First-principles data

amorphous 2:3:1 indium-gallium-zinc oxide, O atom (bonded to 1 In and 2 Ga; 2.72 Å from the defect) at an O vacancy (charge +2; the missing O was bonded to 2 Ga and 1 Zn; nearest metals Ga at 1.7 Å, Ga at 2.3 Å, Zn at 2.5 Å, Ga at 3.4 Å and Zn at 3.7 Å) by r²SCAN (remark: such values missed their lab check; a learned potential made the glass; includes a lasting rearrangement of the glass) => NQCC C_Q for ¹⁷O 3.99 MHz, asymmetry parameter η of the electric field gradient tensor 0.66
amorphous ternary oxide containing indium and gallium in a mole ratio of 1 to 1, O atom (bonded to 2 In and 2 Ga; to 2 In and 1 Ga without the defect; 3.42 Å from the defect) at an O vacancy holding two H (charge 0; as two H on metals; the missing O was bonded to 3 Ga; nearest metals Ga at 1.6 Å, Ga at 2.1 Å, Ga at 2.4 Å, In at 3.3 Å and Ga at 3.4 Å) by LAK on r2SCAN geometries (remark: such values missed their lab check; a learned potential made the glass; includes a lasting rearrangement of the glass) => NQCC C_Q for ¹⁷O 3.12 MHz